gas-phase insertion TaH3Cp2 + GeH2 → TaH2(GeH3)Cp2
functional: ωB97X-D3(BJ)
Ta–H distance in the product (broken bond): 3.65 Å
Ta–H Mayer bond order in the product (broken bond): 0.02
distance between the newly bonded Ta and Ge atoms in the product: 2.64 Å
product Mayer bond order for the newly created Ta–Ge bond: 0.98
distance between the newly bonded Ge and H atoms in the product: 1.56 Å
product Mayer bond order for the newly created Ge–H bond: 0.93

transition state of the gas-phase protolysis TaH(NH2)2Cp2 + NH3 → Ta(NH2)3Cp2 + H2, singlet PES
functional: ωB97X-D3(BJ)
length of the breaking Ta–H bond: 2.02 Å
MBO of the breaking Ta–H bond: 0.43
length of the breaking H–N bond: 1.42 Å
MBO of the breaking H–N bond: 0.28
incipient Ta–N bond distance: 2.19 Å
Mayer bond order of the forming Ta-N bond: 0.69

the gas-phase protolysis TaH2(CH3O)Cp2 + CH3OH → TaH(CH3O)2Cp2 + H2
functional: ωB97X-D3(BJ)
R_Ta–H (reacting bond in reactant 1): 1.76 Å
Ta-H Mayer BO (reacting bond, reactant 1): 0.94
Hirshfeld atomic charge on tantalum in reactant 1: 0.41 e
separation between the H and O atoms of the second reactant's reacting bond: 0.96 Å
MBO(H–O) for the reacting bond in the second reactant: 0.98